{"formula": "α-cristobalite SiO2 (101) with silanol number αOH = 4.9 nm⁻² (single silanols)", "case": "Cl atom (in Cl2MoO; bonded to Mo; accepting an H bond from O) of the adsorbed product of the step O-MoOCl3* + H → O-MoOCl2* + HCl (earlier: MoOCl4 binds at O-H and loses Cl as HCl), 0.61 nm⁻² coverage", "xc": "r²SCAN ΔSCF on r²SCAN+rVV10 geometries", "remark": "its lab check passed, but had no case like this; the product may have lower forms", "core-level Cl 2p3/2 binding energy (from the vacuum level of the adsorbate-free surface, calibrated to one measured line) [eV]": 204.68}
{"formula": "adsorbate-free Si0.5Ge0.5(100) with p(2×2) dimer buckling", "case": "one impact of a neutral 25 eV Ar atom, incident along the normal, aimed at a point 0.1 Å from the middle of the widest gap between the top atoms, on a line that passes 0.51 Å from Ge 2.9 Å below the top and 1.52 Å from Ge 4.3 Å below the top, slab at 0 K, depths below the host's highest atom, negative above it", "xc": "r²SCAN molecular dynamics", "remark": "one trajectory, not a mean", "kinetic energy of the slab (at 206.6 fs) [eV]": 4.63, "kinetic energy of the slab (at 500.4 fs) [eV]": 4.25}
{"formula": "individual Ir atom on the (100) surface of Rh", "xc": "r²SCAN+rVV10", "remark": "this method missed its lab check on barriers; the program warned about an electronic state; functionals disagree on its spin", "hopping diffusion barrier in the easiest direction [eV]": 1.188, "barrier for exchange with a surface atom [eV]": 0.918}
{"formula": "N DB with three Ga back bonds near the Al2SiO5/(0001) GaN interface", "case": "defect 1.2 Å deep in GaN from Al2SiO5/GaN interface 2, (000-1) N face, EF − EV = 0 in GaN, vs. molecular H2", "xc": "HSE06", "remark": "one site in one model; not checked against measurements", "formation energy from the H-passivated site (charge 0) [eV]": 2.60, "formation energy from the H-passivated site (charge -1) [eV]": 3.97}
{"formula": "amorphous InGaZnO4 (cooled at 270 K/ps)", "case": "Ga atom (neighbours O at 1.83, 1.86, 1.87 and 1.88 Å; nearest metal Zn at 2.89 Å), defect-free, quenched sample 4", "xc": "LAK ΔSCF on r²SCAN geometries", "remark": "not checked against measurements; a learned potential made the glass", "core-level Ga 2p binding-energy shift (relative to its element's mean in the defect-free film) [eV]": 0.14}
{"formula": "the gas-phase ion-pair formation e⁻ + TiCp2 → TiCp⁺ + Cp⁻ + e⁻", "xc": "PBE0-D3(BJ)//ωB97X-D3(BJ)", "remark": "not checked against measurements", "thermochemical threshold energy at 0 K [eV]": 8.50}
{"formula": "gas-phase dissociative ionization e⁻ + SiF3(OSiMe3) → SiF2(OSiMe3) + F⁺ + 2 e⁻", "xc": "PBE0-D3(BJ)//ωB97X-D3(BJ)", "remark": "not checked against measurements", "thermochemical threshold energy at 0 K [eV]": 24.22}
{"formula": "h-BN", "sg": "P63/mmc", "case": "vacancy of B next to interstitial H, at the measured lattice, charge 0, spin 1, about C2v symmetry, nucleus: N with 2 B at 1.40 Å, with the most spin, mean of 2 alike", "xc": "HSE06", "net p spin on the atom (in its PAW sphere) [electrons]": 0.557}